| formula | space group | case | functional | remark | result |
|---|---|---|---|---|---|
| InGa6As3Sb4 | R3m | -2% biaxial strain in the (0001) plane | DFT-PBEsol | - | total energy per atom referenced to zero strain 8.729 meV atom⁻¹; mean biaxial stress (tension positive) -2.581 GPa |
| Ta2TiSi3C6 | P3m1 | +2% biaxial strain in the (11-20) plane | HSEsol | - | total energy per atom referenced to zero strain 12.62 meV atom⁻¹; mean biaxial stress (tension positive) 8.626 GPa |
| ordered Ga0.5Al0.5N | Cm | (100)-plane biaxial strain: -0.75% | MACE-MPA-0 (machine-learned potential) | - | total energy per atom referenced to zero strain 1.636 meV atom⁻¹; mean biaxial stress (tension positive) -3.171 GPa |
| ordered Cd0.625Hg0.375Se0.75Te0.25 | R3m | [1-100] axis strained uniaxially by +1.5% | MACE-MPA-0 (machine-learned potential) | - | total energy per atom referenced to zero strain 0.849 meV atom⁻¹; σ (uniaxial, tension positive) 0.571 GPa |
| YBiO4 | I41/amd | (001)-plane biaxial strain: -2.4% | DFT-PBEsol | - | total energy per atom referenced to zero strain 11.29 meV atom⁻¹; mean biaxial stress (tension positive) -4.785 GPa |
| ordered Hf2.5Zr0.5Se4 | P1 | [001] axis strained uniaxially by +0.5% | PET-MAD-S 1.6 (machine-learned potential) | - | total energy per atom referenced to zero strain 0.240 meV atom⁻¹; σ (uniaxial, tension positive) 0.663 GPa |
| Rh6CuNiAl4 | I4/mmm | (001)-plane biaxial strain: +2.4% | PET-OMat-S (machine-learned potential) | - | total energy per atom referenced to zero strain 13.20 meV atom⁻¹; mean biaxial stress (tension positive) 6.561 GPa |
| NaGaTe2 | P-4m2 | (001)-plane biaxial strain: +1% | PET-OMat-S (machine-learned potential) | - | total energy per atom referenced to zero strain 0.943 meV atom⁻¹; mean biaxial stress (tension positive) 0.418 GPa |
| Mg3Ni2PdGa3 | P-6 | [11-20] axis strained uniaxially by -1% | DFT-PBEsol | doubtful | total energy per atom referenced to zero strain 0.647 meV atom⁻¹ |
| ZnSnP14 | Pnma | uniaxial strain ∥ [010]: +3%, transverse dimensions constant | DFT-PBEsol | - | total energy per atom referenced to zero strain 9.019 meV atom⁻¹; σ (uniaxial, tension positive) 4.823 GPa |
| BaSrRhGe | R3m | -3% equibiaxial strain in (0001), other strain components zero | PET-OMat-S (machine-learned potential) | - | total energy per atom referenced to zero strain 14.69 meV atom⁻¹; mean biaxial stress (tension positive) -2.485 GPa |
| Ba3Mn2FeO9 | P3m1 | (0001)-plane biaxial strain: +0.75% | MACE-MPA-0 (machine-learned potential) | doubtful | total energy per atom referenced to zero strain 1.146 meV atom⁻¹; mean biaxial stress (tension positive) 1.851 GPa |
| ZrCuAl | Imma | +3% uniaxial strain along [010] | PET-OMAD-S (machine-learned potential) | - | total energy per atom referenced to zero strain 7.420 meV atom⁻¹; σ (uniaxial, tension positive) 4.932 GPa |
| C14H18Br2At2N2 | P-1 | [100] axis strained uniaxially by +1.5% | DFT-PBEsol | - | total energy per atom referenced to zero strain -0.026 meV atom⁻¹; σ (uniaxial, tension positive) 0.067 GPa |
| Cd3Hg2ZnTe6 | Cm | (001)-plane biaxial strain: -3% | PET-MAD-S 1.6 (machine-learned potential) | - | total energy per atom referenced to zero strain 12.93 meV atom⁻¹; mean biaxial stress (tension positive) -2.056 GPa |
| Mg3YTe4 | Cmmm | (001)-plane biaxial strain: +1% | PET-MAD-S 1.6 (machine-learned potential) | - | total energy per atom referenced to zero strain 1.602 meV atom⁻¹; mean biaxial stress (tension positive) 0.906 GPa |
| NiCu6 | C2/m | [010] axis strained uniaxially by +1.5% | MEAM (force field) | - | total energy per atom referenced to zero strain 1.173 meV atom⁻¹; σ (uniaxial, tension positive) 2.079 GPa |
| LuAgO2 | P63/mmc | +1.12% shear strain between [0001] and [1-100] | DFT (r2SCAN) | - | total energy per atom referenced to zero strain 0.033 meV atom⁻¹; shear stress τ 0.082 GPa |
| ordered Ta0.25Nb0.75P2 | P1 | +3.6% equibiaxial strain in (001), other strain components zero | PET-OMAD-S+D3(BJ) (machine-learned potential) | - | total energy per atom referenced to zero strain 42.36 meV atom⁻¹; mean biaxial stress (tension positive) 11.63 GPa |
| Cs2IrF6 | Fm-3m | (111)-plane biaxial strain: +1% | CHGNet 0.3.0 (machine-learned potential) | - | total energy per atom referenced to zero strain 0.200 meV atom⁻¹; mean biaxial stress (tension positive) 0.151 GPa |
| VFe2C | Pna21 | [100] axis strained uniaxially by -1.5% | SevenNet-0 (machine-learned potential) | - | total energy per atom referenced to zero strain 1.240 meV atom⁻¹; σ (uniaxial, tension positive) -2.608 GPa |
| Mg2RuH6 | Fm-3m | [111] axis strained uniaxially by +2% | MACE-MPA-0 (machine-learned potential) | - | total energy per atom referenced to zero strain 1.431 meV atom⁻¹; σ (uniaxial, tension positive) 2.765 GPa |
| ordered Cu2HgSi0.5Ge0.5S2Se2 | P1 | (010)-plane biaxial strain: -0.8% | DFT-PBEsol | - | total energy per atom referenced to zero strain 1.179 meV atom⁻¹; mean biaxial stress (tension positive) -1.064 GPa |
| ScAgHfS4 | Imma | [010] axis strained uniaxially by -2% | PET-OMAD-S (machine-learned potential) | - | total energy per atom referenced to zero strain 1.605 meV atom⁻¹; σ (uniaxial, tension positive) -1.234 GPa |